Calculated properties

We ran r2SCAN+rVV10 on the reaction Si-H + NH3 → Si-NH2 + H2 of one molecule with one Si-H bond in a-Si:H supercell of composition H12Si108 (hydrogen atomic fraction 10%) (selected Si–H bond, r = 1.5 Å, low TS energy, Si (attacked) 1.50 Å from H and 2.35, 2.36, 2.38 Å from its Si neighbours, H (leaving) bound to 1 Si) (remark: barely checked against measurements; a learned potential made the glass; other bonds change too; some cells of the glass have a lower form; probably about 0.2 eV too low, to judge by coupled cluster on molecules; the highest of 2 saddles) and found that its reaction barrier measured from the free molecule and the empty glass is 0.80 eV.
When the reaction Se-Se + HF → Se-F + H-Se of one molecule with one Se-Se bond in amorphous As2Se3 network (at one 2.35 Å bond picked for a low transition state, for a low product and as typical, with the attacked Se bonded to 1 Se and 1 As, and the leaving Se to 1 Se and 1 As at an angle of 101° to the bond) is calculated with rev-vdW-DF2 on r2SCAN+rVV10 geometries (remark: barely checked against measurements; a learned potential made the glass; other bonds change too; probably about 0.2 eV too low, to judge by coupled cluster on molecules; the highest of 2 saddles; the attacked bond doesn't fully break), the reaction barrier measured from the free molecule and the empty glass is 1.34 eV and the energy barrier relative to the most stable pre-reaction complex at the bond is 1.58 eV.